Computed values

Compound; Space group; Theory; Ba 5p orbital occupancy per atom; Band center ε_5p − E_VBM of occupied Ba states [eV]; Sb 5s orbital occupancy per atom; Band center ε_5s − E_VBM of occupied Sb states [eV]; Sb 5p orbital occupancy per atom; Band center ε_5p − E_VBM of occupied Sb states [eV]
BaSbSe2F; P4/nmm, #129; r2SCAN+rVV10; 6.0; -12.03; 1.9; -8.77; 2.2; -3.46